DFT results

compound & case & theory & remark & equilibrium defect charge at E$_{F}$ − E$_{V}$ = 0, referenced to the 4H-SiC valence band [e] & q at E$_{F}$ = E$_{CBM}$ (4H-SiC) [e] \\
\hline
an O vacancy near the interface of SiO2 on 4H-SiC(11-20) & 0.6 Å into the amorphous SiO2 from interface 1 & HISS & one site in one model; shallow levels aren't counted & 2 & 0.00 \\